Task: estimate the HSE06 result for S substituting for O (3-fold site) in Mg3V2O8 in R-3m (1 in 32).
Answer: ΔE$_{sub}$ 3.63 eV

Task: estimate the GFN1-xTB (tight binding) result for Ge-site Sb (site 2 of 11) in monoclinic ordered Ge$_{0.6875}$Si$_{0.3125}$ in No. 8 (x_Sb = 4.55%).
Answer: calculated energy gap between occupied and unoccupied states 0.000 eV

Task: estimate the r2SCAN result for the (100) surface of orthorhombic Pt$_{5}$Ag intermetallic in No. 65 (7.9 Å thick).
Answer: electron work function 5.37 eV

Q: What does r2SCAN give for the (110) surface of TiTa2Ru5Al2 in P4/mmm (8.7 Å film)?
A: The electron work function is 4.70 eV.

Task: estimate the HSE06 result for a neutral In monovacancy (site 2 of 2) in monoclinic ordered In$_{0.75}$Ga$_{0.25}$Sb in No. 5 (24-atom cell, chemical potentials of the pure elements) (remark: doubtful: it includes the strain energy of another functional's geometry).
Answer: formation energy E$_{f}$ 0.82 eV

Task: estimate the r2SCAN result for Mo3Co in Pm-3n.
Answer: net magnetic moment μ 0.54 μB/atom

Q: What does r²SCAN+D3(BJ)-ATM+SOC give for a neutral Se monovacancy (next to 4 Cd) in trigonal Cd$_{7}$ZnS$_{6}$Se$_{2}$ in No. 156 (48-atom cell, chemical potentials of the pure elements)?
A: The formation energy E$_{f}$ is 2.69 eV.

Q: What does HSE06 give for the (110) surface of HfTi2Se in Cmcm (9.9 Å film)?
A: The DOS near E$_{F}$ (about ±0.2 eV) is 0.411 states/eV per atom.